DFT results

Within GGA-PBEsol, barium strontium ruthenium oxide (Ba2SrRuO6) (space group I4/m, no. 87) (remark: not the ground state) is found to have an elastic constant C44 of -113.5 GPa and a largest spin moment on one atom of 1.054 μB.

Within GFN1-xTB (tight binding), In5P2As2Sb (space group Imm2) is found to have a volume of 28 Å³/atom.

Within rMS-RPBEl, CaMg2Zn3 intermetallic (space group P4/mmm, no. 123) is found to have a density of states within about 0.4 eV of the Fermi level of 0.384 states/eV per atom.

BaLa2ZnSe5 (space group I4/mcm) was studied in r²SCAN, where its density equals 5.881 g/cm³, its mean distance to the nearest neighbour equals 2.734 Å, its lattice constant a equals 8.313 Å, its lattice constant c equals 14.31 Å and its mean distance from the Se site to its first shell of neighbours equals 2.763 Å.